Calculated properties

Hf₂Sc₃Si₄ in Pnma | DFT (r2SCAN) | bulk elastic modulus 117 GPa
AlHf₂Zn₃ in R-3m | DFT (r2SCAN) | bulk elastic modulus 124 GPa
CsCl-type LaTl | DFT (r2SCAN) | bulk elastic modulus 52 GPa
Cu₂GeSSe₂ in Imm2 | DFT (r2SCAN) | bulk elastic modulus 71 GPa
GeTi₂ in P6₃/mmc | r2SCAN+rVV10 | bulk elastic modulus 141 GPa
copper bismuth oxide in P4/ncc | r2SCAN+U | bulk elastic modulus 61 GPa
NbSi₂Ti₂ in P4/mbm | DFT-PBEsol | bulk elastic modulus 170 GPa
FeIrO4 in Cmmm | DFT (r2SCAN) | bulk elastic modulus 216 GPa
Ba₁₅Cu₈MnO₂₄ in P1 | r2SCAN+U | bulk elastic modulus 85 GPa
LaBiO3 in R3c | DFT (r2SCAN) | bulk elastic modulus 45 GPa
AsGa₄Se₃ in I4/mmm | r2SCAN+rVV10 | bulk elastic modulus 75 GPa
AgCs₂S₄Ta in Fddd | DFT (r2SCAN) | bulk elastic modulus 16 GPa
RePt8 in I4/mmm | DFT (r2SCAN) | bulk elastic modulus 284 GPa
SnB2O3F2 in P31m | DFT (r2SCAN) | bulk elastic modulus 65 GPa
C₄Nb₃Ta in Cmmm | DFT (r2SCAN) | bulk elastic modulus 319 GPa
Al₄Co in Imma | DFT (r2SCAN) | bulk elastic modulus 110 GPa
Ti2V3C4 in C2/m | DFT (LDA) | bulk elastic modulus 254 GPa
Tl7Bi in I4/mmm | r2SCAN+rVV10 | bulk elastic modulus 37 GPa
TlAgO2 in R-3m | r2SCAN+rVV10 | bulk elastic modulus 110 GPa
Ti2Mn3Ge in P63/mmc | DFT (r2SCAN) | bulk elastic modulus 95 GPa
Rb2CaCl4 in I4/mmm | r2SCAN+rVV10 | bulk elastic modulus 22 GPa
InO₄W in P-1 | r2SCAN+rVV10 | bulk elastic modulus 193 GPa
D8m pentatungsten trisilicide | DFT (LDA) | bulk elastic modulus 295 GPa
Zr3TaO in Pm-3m | DFT (r2SCAN) | bulk elastic modulus 156 GPa
CaO₈V₃ in C2/m | r2SCAN+U | bulk elastic modulus 70 GPa
Mg2NbN3 in P21/c | DFT (r2SCAN) | bulk elastic modulus 167 GPa
NaRh₂Sb in Fm-3m | r2SCAN+rVV10 | bulk elastic modulus 149 GPa
ScIr5 in Cmmm | DFT (r2SCAN) | bulk elastic modulus 292 GPa
SbSnTl₂ in P4mm | DFT (r2SCAN) | bulk elastic modulus 28 GPa
Pd16AuSe31 in P1 | DFT (r2SCAN) | bulk elastic modulus 53 GPa
CdPd₂Sm₂ in P4/mbm | r2SCAN+rVV10 | bulk elastic modulus 88 GPa
Li2Mn2C12O12·2H2O in P21/c | DFT (r2SCAN) | bulk elastic modulus 42 GPa